Formula	Space group	Case	Functional	Remark	Result
c-silicon	-	(C(Si) + In(Si)) complex, N↑ − N↓ equivalent to 1 μB at q = 0 and 0 μB at q = -1	HISS	such values missed their lab check	Eem for electron capture at q = 0 (vertical, if radiative) 1.06 eV; vertical optical transition energy for hole ionization at q = 0 0.37 eV
C	Fd-3m	Si on C's site next to a vacancy of C, net spin 2 μB at charge 0 and 1 μB at charge -1	r²SCAN	such energies were too low in their lab check	Eem for electron capture at q = 0 (vertical, if radiative) 3.25 eV; E_opt (vertical), electron photoionization to the conduction band from charge -1 3.35 eV; vertical transition energy for radiative hole capture, initial charge state -1 1.01 eV; vertical optical transition energy for hole ionization at q = 0 1.11 eV
ordered Hf0.5Zr0.5O2	Pc	(V(O) + V(Zr)) complex, on the O sublattice with 2 Hf and 1 Zr neighbours, average bond length 2.11 Å, total magnetization 1 μB for q = +1 and 0 μB for q = 0, in a metastable structure at q = 0	HSE	the host also self-traps holes; such energies were too low in their lab check	vertical transition energy for radiative hole capture, initial charge state 0 0.06 eV; vertical optical transition energy for hole ionization at q = +1 3.19 eV
corundum (alumina)	-	Be(Al) center, N↑ − N↓ equivalent to 1 μB at q = 0 and 0 μB at q = -1	HSE	such energies were too low in their lab check	Eem for electron capture at q = 0 (vertical, if radiative) 5.42 eV; vertical optical transition energy for hole ionization at q = 0 2.70 eV